Task: estimate the r2SCAN meta-GGA result for a Ga atom (with a share of the trapped electrons; neighbours O at 1.88, 1.96, 2.02 and 2.06 Å; nearest metal Ga at 2.63 Å; 1.71 Å from the defect) at an O vacancy (charge 0; the missing O was bonded to 3 Ga; nearest metals Ga at 1.5 Å, Ga at 1.7 Å, Ga at 1.9 Å, Ga at 3.6 Å and Ga at 3.6 Å) in amorphous In-Ga-O with In:Ga = 1:5 (remark: a learned potential made the glass).
Answer: increase in s-electron count within the atomic sphere relative to the same atom without the defect 0.07

Q: What does r2SCAN meta-GGA give for an In atom (with a share of the trapped electrons; neighbours O at 2.19, 2.20, 2.21 and 2.21 Å; nearest metal Zn at 2.62 Å; 3.95 Å from the defect) at interstitial H (charge -1; as a hydroxyl; nearest metals Zn at 2.5 Å, In at 2.6 Å, In at 2.6 Å, Zn at 2.7 Å and In at 2.9 Å) in amorphous In-Zn-O with In:Zn = 2:1 (remark: a learned potential made the glass; it may ionize in a larger cell; metals trap two of the electrons, and in HSE06 such forms are almost never as stable as charge +1; includes a lasting rearrangement of the glass)?
A: The increase in s-electron count within the atomic sphere relative to the same atom without the defect is 0.13.

Q: What does r2SCAN meta-GGA give for a Ga atom (with a share of the trapped electrons; neighbours O at 1.86, 1.87 and 1.94 Å; nearest metal Ga at 2.47 Å; 3.95 Å from the defect) at interstitial H (charge -1; as a hydroxyl; nearest metals Zn at 2.4 Å, In at 2.6 Å, Ga at 2.6 Å, Ga at 2.6 Å and Zn at 2.7 Å) in amorphous multicomponent oxide with In, Ga and Zn cations in a mole ratio of 1:3:6 (remark: a learned potential made the glass; metals trap two of the electrons, and in HSE06 such forms are almost never as stable as charge +1)?
A: The increase in s-electron count within the atomic sphere relative to the same atom without the defect is 0.11.

Q: What does r2SCAN meta-GGA give for an In atom (with a share of the trapped electrons; neighbours O at 2.12, 2.15 and 2.20 Å; nearest metal Zn at 2.73 Å; 4.56 Å from the defect) at interstitial H (charge -1; as a hydroxyl; nearest metals Zn at 2.4 Å, Zn at 2.6 Å, Zn at 2.7 Å, Zn at 2.9 Å and Zn at 3.0 Å) in amorphous In-Zn oxide (In:Zn = 1:5) (remark: a learned potential made the glass; it may ionize in a larger cell; metals trap two of the electrons, and in HSE06 such forms are almost never as stable as charge +1)?
A: The increase in s-electron count within the atomic sphere relative to the same atom without the defect is 0.17.

Task: estimate the r2SCAN meta-GGA result for an In atom (with a share of the trapped electrons; neighbours O at 2.14, 2.19, 2.30, 2.31 and 2.33 Å; nearest metal Ga at 2.73 Å; 1.95 Å from the defect) at an O vacancy holding one H (charge -1; as H on metal; the missing O was bonded to 2 In and 1 Ga; nearest metals Ga at 1.6 Å, In at 1.9 Å, In at 2.4 Å, In at 3.1 Å and Ga at 3.1 Å) in amorphous In-Ga oxide (In:Ga = 2:1) (remark: a learned potential made the glass; metals trap two of the electrons, and in HSE06 such forms are almost never as stable as charge +1).
Answer: increase in s-electron count within the atomic sphere relative to the same atom without the defect 0.08

Q: What does r2SCAN meta-GGA give for an In atom (with a share of the trapped electrons; neighbours O at 2.12, 2.22 and 2.29 Å; nearest metal Ga at 2.73 Å; 1.62 Å from the defect) at an O vacancy holding one H (charge -1; as H on metal; the missing O was bonded to 2 In and 1 Ga; nearest metals Ga at 1.6 Å, In at 1.6 Å, In at 2.8 Å, Ga at 3.2 Å and Zn at 3.5 Å) in amorphous multicomponent oxide with In, Ga and Zn cations in a mole ratio of 2:1:2 (remark: a learned potential made the glass; it may ionize in a larger cell; metals trap two of the electrons, and in HSE06 such forms are almost never as stable as charge +1)?
A: The increase in s-electron count within the atomic sphere relative to the same atom without the defect is 0.24.

Q: What does r2SCAN meta-GGA give for an In atom (with a share of the trapped electrons; neighbours O at 2.05, 2.23, 2.28, 2.41 and 2.53 Å; nearest metal In at 2.75 Å; 2.81 Å from the defect) at an O vacancy holding one H (charge -1; as H on metal; the missing O was bonded to 4 In; nearest metals In at 2.0 Å, In at 2.4 Å, Zn at 2.6 Å, In at 2.8 Å and In at 2.8 Å) in amorphous multicomponent oxide with In, Ga and Zn cations in a mole ratio of 10:1:1 (remark: a learned potential made the glass; it may ionize in a larger cell; metals trap two of the electrons, and in HSE06 such forms are almost never as stable as charge +1; includes a lasting rearrangement of the glass)?
A: The increase in s-electron count within the atomic sphere relative to the same atom without the defect is 0.13.

Task: estimate the r2SCAN meta-GGA result for a Zn atom (with a share of the trapped electrons; neighbours O at 2.02, 2.12 and 2.18 Å; nearest metal Ga at 2.40 Å; 1.76 Å from the defect) at an O vacancy holding one H (charge -1; as H on metal; the missing O was bonded to 2 Ga and 1 Zn; nearest metals Zn at 1.8 Å, Ga at 1.9 Å, Ga at 2.1 Å, Zn at 2.7 Å and Ga at 3.4 Å) in amorphous Ga-Zn oxide (Ga:Zn = 1:2) (remark: a learned potential made the glass; metals trap two of the electrons, and in HSE06 such forms are almost never as stable as charge +1).
Answer: increase in s-electron count within the atomic sphere relative to the same atom without the defect 0.09

Task: estimate the r2SCAN meta-GGA result for an In atom (with a share of the trapped electrons; neighbours O at 2.13, 2.27, 2.31, 2.46 and 2.53 Å; nearest metal Ga at 2.64 Å; 1.68 Å from the defect) at an O vacancy (charge 0; the missing O was bonded to 2 In and 1 Ga; nearest metals Ga at 1.6 Å, In at 1.7 Å, In at 2.7 Å, In at 2.9 Å and Ga at 3.4 Å) in amorphous In-Ga-O with In:Ga = 1:2 (remark: a learned potential made the glass).
Answer: increase in s-electron count within the atomic sphere relative to the same atom without the defect 0.12

Task: estimate the r2SCAN meta-GGA result for a Ga atom (with a share of the trapped electrons; neighbours O at 1.85, 1.87 and 1.94 Å; nearest metal Ga at 2.59 Å; 3.73 Å from the defect) at interstitial H (charge -1; as a hydroxyl; nearest metals Zn at 2.2 Å, Zn at 2.4 Å, Ga at 2.5 Å, Ga at 3.0 Å and Ga at 3.0 Å) in amorphous Ga-Zn-O with Ga:Zn = 1:1 (remark: a learned potential made the glass; metals trap two of the electrons; includes a lasting rearrangement of the glass).
Answer: increase in s-electron count within the atomic sphere relative to the same atom without the defect 0.08

Task: estimate the r2SCAN meta-GGA result for a Zn atom (with a share of the trapped electrons; neighbours O at 1.94 and 1.97 Å; nearest metal Ga at 2.49 Å; 1.16 Å from the defect) at an O vacancy with one H 3.6 Å away (charge -1; as H on metal; the missing O was bonded to 1 Ga and 3 Zn; the metals nearest to the vacant site are Zn at 1.2 Å, Ga at 1.6 Å, Zn at 2.4 Å, Ga at 3.0 Å and Ga at 3.5 Å) in amorphous multicomponent oxide with In, Ga and Zn cations in a mole ratio of 1:3:2 (remark: a learned potential made the glass; metals trap two of the electrons, and in HSE06 such forms are almost never as stable as charge +1).
Answer: increase in s-electron count within the atomic sphere relative to the same atom without the defect 0.14

Task: estimate the r2SCAN meta-GGA result for a Zn atom (with a share of the trapped electrons; neighbours O at 2.01, 2.04 and 2.04 Å; nearest metal Zn at 2.45 Å; 1.74 Å from the defect) at an O vacancy holding one H (charge -1; as H on metal; the missing O was bonded to 4 Zn; nearest metals Zn at 1.7 Å, Zn at 1.7 Å, Zn at 1.9 Å, Zn at 2.3 Å and Zn at 3.2 Å) in amorphous In-Zn oxide (In:Zn = 1:2) (remark: a learned potential made the glass; it may ionize in a larger cell; metals trap two of the electrons, and in HSE06 such forms are almost never as stable as charge +1).
Answer: increase in s-electron count within the atomic sphere relative to the same atom without the defect 0.08

Q: What does r2SCAN meta-GGA give for an In atom (with a share of the trapped electrons; neighbours O at 2.08, 2.11 and 2.28 Å; nearest metal In at 2.82 Å; 3.17 Å from the defect) at interstitial H (charge -1; as a hydroxyl; nearest metals In at 2.6 Å, In at 2.7 Å, In at 3.2 Å, In at 3.2 Å and In at 3.4 Å) in amorphous In-Zn oxide (In:Zn = 1:1) (remark: a learned potential made the glass; it may ionize in a larger cell; metals trap two of the electrons, and in HSE06 such forms are almost never as stable as charge +1)?
A: The increase in s-electron count within the atomic sphere relative to the same atom without the defect is 0.23.

Q: What does r2SCAN meta-GGA give for a Zn atom (with a share of the trapped electrons; neighbours O at 1.96, 2.04 and 2.07 Å; nearest metal Zn at 2.36 Å; 3.18 Å from the defect) at interstitial H (charge -1; as a hydroxyl; nearest metals Zn at 2.3 Å, In at 2.5 Å, Ga at 2.8 Å, In at 3.0 Å and Zn at 3.2 Å) in amorphous multicomponent oxide with In, Ga and Zn cations in a mole ratio of 5:1:6 (remark: a learned potential made the glass; it may ionize in a larger cell; metals trap two of the electrons, and in HSE06 such forms are almost never as stable as charge +1; includes a lasting rearrangement of the glass)?
A: The increase in s-electron count within the atomic sphere relative to the same atom without the defect is 0.09.

Task: estimate the r2SCAN meta-GGA result for a Ga atom (with a share of the trapped electrons; neighbours O at 1.89, 1.91 and 1.93 Å; nearest metal Ga at 2.58 Å; 1.56 Å from the defect) at an O vacancy holding one H (charge -1; as H on metal; the missing O was bonded to 1 In and 2 Ga; nearest metals Ga at 1.6 Å, Ga at 1.6 Å, In at 2.3 Å, In at 3.4 Å and Ga at 3.6 Å) in amorphous In-Ga-O with In:Ga = 1:1 (remark: a learned potential made the glass; metals trap two of the electrons, and in HSE06 such forms are almost never as stable as charge +1).
Answer: increase in s-electron count within the atomic sphere relative to the same atom without the defect 0.07

Task: estimate the r2SCAN meta-GGA result for an In atom (with a share of the trapped electrons; neighbours O at 2.12, 2.17 and 2.22 Å; H at 2.22 Å; nearest metal In at 2.92 Å; 1.65 Å from the defect) at an O vacancy holding one H (charge -1; as H on metal; the missing O was bonded to 3 In; nearest metals In at 1.7 Å, In at 1.7 Å, In at 2.2 Å, Zn at 3.1 Å and Zn at 3.3 Å) in amorphous InGaZnO4 with a low mass density of 4.75 g cm⁻³ (remark: a learned potential made the glass; it may ionize in a larger cell; metals trap two of the electrons, and in HSE06 such forms are almost never as stable as charge +1).
Answer: increase in s-electron count within the atomic sphere relative to the same atom without the defect 0.13

Q: What does r2SCAN meta-GGA give for a Ga atom (with a share of the trapped electrons; neighbours O at 1.82, 1.90 and 2.01 Å; nearest metal Ga at 2.48 Å; 1.53 Å from the defect) at an O vacancy with one H 2.6 Å away (charge -1; as H on metal; the missing O was bonded to 4 Ga; the metals nearest to the vacant site are Ga at 1.5 Å, Ga at 1.8 Å, Ga at 2.3 Å, Ga at 2.3 Å and Ga at 3.3 Å) in amorphous Ga2O3 (remark: a learned potential made the glass; metals trap two of the electrons)?
A: The increase in s-electron count within the atomic sphere relative to the same atom without the defect is 0.11.

Q: What does r2SCAN meta-GGA give for an In atom (with a share of the trapped electrons; neighbours O at 2.10, 2.16 and 2.29 Å; nearest metal In at 2.99 Å; 2.49 Å from the defect) at interstitial H (charge -1; as a hydroxyl; nearest metals In at 2.5 Å, In at 2.6 Å, Ga at 2.6 Å, In at 2.6 Å and In at 2.8 Å) in amorphous In-Ga-Zn oxide (In:Ga:Zn = 3:2:1) (remark: a learned potential made the glass; it may ionize in a larger cell; metals trap two of the electrons, and in HSE06 such forms are almost never as stable as charge +1)?
A: The increase in s-electron count within the atomic sphere relative to the same atom without the defect is 0.20.

Task: estimate the r2SCAN meta-GGA result for a Ga atom (with a share of the trapped electrons; neighbours O at 1.91, 1.91 and 1.93 Å; nearest metal Zn at 2.56 Å; 1.54 Å from the defect) at an O vacancy (charge 0; the missing O was bonded to 1 Ga and 2 Zn; nearest metals Ga at 1.5 Å, Zn at 1.7 Å, Zn at 2.2 Å, Zn at 3.1 Å and Zn at 3.2 Å) in amorphous In-Ga-Zn oxide (In:Ga:Zn = 1:1:4) (remark: a learned potential made the glass).
Answer: increase in s-electron count within the atomic sphere relative to the same atom without the defect 0.10

Task: estimate the r2SCAN meta-GGA result for a Ga atom (with a share of the trapped electrons; neighbours O at 1.87, 1.89 and 1.91 Å; nearest metal Ga at 2.42 Å; 1.74 Å from the defect) at an O vacancy holding one H (charge -1; as H on metal; the missing O was bonded to 3 Ga; nearest metals Ga at 1.5 Å, Ga at 1.7 Å, Ga at 2.1 Å, Zn at 3.6 Å and Ga at 3.6 Å) in amorphous Ga-Zn oxide (Ga:Zn = 2:1) (remark: a learned potential made the glass; metals trap two of the electrons).
Answer: increase in s-electron count within the atomic sphere relative to the same atom without the defect 0.11

Q: What does r2SCAN meta-GGA give for an In atom (with a share of the trapped electrons; neighbours O at 2.12, 2.14, 2.17 and 2.19 Å; nearest metal In at 3.05 Å; 2.12 Å from the defect) at an O vacancy (charge 0; the missing O was bonded to 2 In and 1 Zn; nearest metals In at 1.2 Å, In at 2.1 Å, Zn at 2.2 Å, Zn at 3.1 Å and In at 3.4 Å) in amorphous In-Zn-O with In:Zn = 5:1 (remark: a learned potential made the glass)?
A: The increase in s-electron count within the atomic sphere relative to the same atom without the defect is 0.06.

Task: estimate the r2SCAN meta-GGA result for a Zn atom (with a share of the trapped electrons; neighbours O at 1.96, 1.97 and 2.04 Å; nearest metal Zn at 2.51 Å; 1.63 Å from the defect) at an O vacancy (charge 0; the missing O was bonded to 1 Ga and 3 Zn; nearest metals Zn at 1.5 Å, Zn at 1.6 Å, Zn at 1.6 Å, Ga at 2.6 Å and Zn at 3.2 Å) in amorphous Ga-Zn-O with Ga:Zn = 1:5 (remark: a learned potential made the glass).
Answer: increase in s-electron count within the atomic sphere relative to the same atom without the defect 0.05

Task: estimate the r2SCAN meta-GGA result for an In atom (with a share of the trapped electrons; neighbours O at 2.10, 2.18 and 2.26 Å; nearest metal In at 2.85 Å; 2.63 Å from the defect) at interstitial H (charge -1; as a hydroxyl; nearest metals In at 2.6 Å, In at 2.7 Å, In at 2.8 Å, In at 3.5 Å and In at 3.6 Å) in glassy In2O3 (remark: a learned potential made the glass; the structure isn't a minimum in HSE06; it may ionize in a larger cell; metals trap two of the electrons, and in HSE06 such forms are almost never as stable as charge +1; includes a lasting rearrangement of the glass).
Answer: increase in s-electron count within the atomic sphere relative to the same atom without the defect 0.19

Q: What does r2SCAN meta-GGA give for an In atom (with a share of the trapped electrons; neighbours O at 2.19, 2.24, 2.27, 2.58 and 2.64 Å; nearest metal In at 3.08 Å; 1.48 Å from the defect) at an O vacancy (charge 0; the missing O was bonded to 3 In and 1 Ga; nearest metals In at 1.5 Å, In at 2.4 Å, Ga at 2.5 Å, In at 2.6 Å and In at 2.8 Å) in amorphous In-Ga oxide (In:Ga = 3:1) (remark: a learned potential made the glass; it may ionize in a larger cell; includes a lasting rearrangement of the glass)?
A: The increase in s-electron count within the atomic sphere relative to the same atom without the defect is 0.19.